First-principles data

| formula | case | theory | remark | log10 of the forward rate constant from the adsorbed state (s⁻¹) at 250 °C |
|---|---|---|---|---|
| methylated amorphous SiO2 (a model of SiOCH), with 2.8 Si-CH3 and 1.4 OH per nm² | reaction O-H* + Ru(EtCp)(NC4H4) → O-Ru(NC4H4)* + EtCpH (Ru(EtCp)(NC4H4) = (ethylcyclopentadienyl)(pyrrolyl)ruthenium), 1.45 nm² cell, gas at 10 Pa | transition-state theory on optB88-vdW//r²SCAN+rVV10 | r2SCAN+rVV10 missed its lab check on sticking probabilities; a lower path may exist; one patch of a glass that a learned potential made; the slab may have a lower form; with estimated vibrations | -9.6 |